First-principles data

## Al3Zr (space group Pm-3m), off-center Cl on the Al site
r²SCAN results
remark: not checked against measurements
E_f − E_f,min for Cl sites, Al-rich limit bounded by zero native defect formation energy: 1.21 eV
E_f − E_f,min for Cl sites, Zr-rich limit bounded by zero native defect formation energy: 0.00 eV
defect formation energy relative to the lowest-energy Cl site, with chemical potentials halfway between their extremes: 0.29 eV

## RhSi (space group P213), interstitial Cl
GGA-PBEsol results
remark: not checked against measurements; a host atom left its site as it relaxed; may not be converged with the cell's size
E_f − E_f,min for Cl sites, Rh-rich limit bounded by zero native defect formation energy: 5.05 eV
E_f − E_f,min for Cl sites, Si-rich limit bounded by zero native defect formation energy: 3.82 eV
defect formation energy relative to the lowest-energy Cl site, with chemical potentials halfway between their extremes: 3.89 eV